According to HSE06, LuAgS2 (I41md) (remark: doubtful: it includes the strain energy of another functional's geometry) has an E_f of -1.5 eV per atom.
According to LDA, Ba2IrCuIn4 (Amm2) (remark: doubtful: it includes the strain energy of another functional's geometry) has an E_f of -0.3 eV per atom.
According to optB86b-vdW, CaPdGa2Ge (I4mm) (remark: doubtful: it includes the strain energy of another functional's geometry) has an E_f of -0.6 eV per atom.
According to AM05, Na3RhO4 (I4/mmm) (remark: doubtful: it includes the strain energy of another functional's geometry) has an E_f of -1.1 eV per atom.
According to SevenNet-l3i5 (machine-learned potential), BiSbSTe2 (Imm2) has an E_f of 0.0 eV per atom.
At the HSE06 level, W2IrRh3Al2 (Cmmm) (remark: doubtful: it includes the strain energy of another functional's geometry) shows an E_f of -0.8 eV per atom.
According to rev-vdW-DF2, MnRuI6 (C2/m) (remark: doubtful) has an E_f of -0.5 eV per atom.
At the PET-OMat-S (machine-learned potential) level, CdZn5S4Te2 (R3) shows an E_f of -0.6 eV per atom.